First-principles data

formula & system & theory & remark & core-level Zr 3d5/2 binding energy (from the vacuum level of the adsorbate-free surface, calibrated to one measured line) [eV] \\
\hline
hydroxyl-terminated beta-Ga2O3 (010) surface carrying 5.8 OH/nm² at terminal sites and 5.8 OH/nm² at bridging sites & Zr atom (in C6H18N3Zr; bonded to 3 N, and to 4 O of the surface) of the adsorbed product of the step O-H* + Zr(NMe2)4 → O-Zr(NMe2)3* + HNMe2, adsorbate coverage of 0.73 per nm² & PBEsol ΔSCF on r2SCAN+rVV10 geometries & its lab check passed, but had no case like this; its calibration, in a metal, may not carry over; the product may have lower forms; less sure for a transition metal in a compound & 185.27 \\